DFT results

Q: What does r²SCAN give for cubic TaRh31 (Pm-3m, cubic)?
A: The total magnetic moment per atom is 0.00 μB/atom.

Task: estimate the r²SCAN result for an O interstitial (O_i) in hexagonal ScZrN (P-6m2, hexagonal).
Answer: single-atom oxygen binding energy in the host 5.86 eV, effective volume of one added oxygen atom -2.1 Å^3 and total magnetic moment of the cell with one extra O atom relative to the pristine cell 0.00 μ_B

In the lab, CdS0.8Te0.2 (alloy) shows an optical gap of 2.0 eV (film, direct allowed transition, Tauc plot). In the lab, CdS0.8Te0.2 (alloy, wurtzite, P63mc) shows an optical gap of 2.0 eV (film, direct allowed transition, optical transmission).
Q: What does HSE06 give for tetragonal Cd5TeS4 (I-4, tetragonal)?
A: The calculated direct band gap is 1.91 eV and the calculated SOC-corrected band gap is 1.79 eV.

Q: What does r²SCAN give for tetragonal CdZnO2 (I-42d, tetragonal)?
A: The bulk modulus K is 126 GPa.

Task: estimate the r²SCAN result for orthorhombic AgSn2Sb3 (Immm, orthorhombic).
Answer: density ρ 7.28 g cm⁻³, signed distance to the hull of all other phases (positive above) 107 meV per atom, E_coh 2.74 eV per atom and DOS at E_F 0.49 per eV per atom

Q: What does HSE06+D3 give for tetragonal AgCuHgSnSe4 (I-4, tetragonal)?
A: The volume is 25.3 Å³/atom.

Q: What does r²SCAN give for tetragonal rutile SnO2?
A: The particle elongation (Gibbs–Wulff construction) is 1.3, the ECS flatness is 1, the area fraction of the dominant facet family in the Wulff shape is 34 %, the surface energy weighted by Wulff facet area fractions is 1.56 J/m², the formation energy ΔE_f for a 5 nm crystallite is -1.718 eV per atom and the Wulff shape sphericity Ψ is 0.933.

Task: estimate the r2SCAN+rVV10 result for tetragonal SmCo4Sn6 (I-42m, tetragonal).
Answer: modulus of rigidity (G) 55 GPa and elastic modulus (E) 143 GPa